Calculated properties

AuBiS₂ (space group P3m1) by revPBE+D3(BJ) => ΔE_f 0.01 eV/atom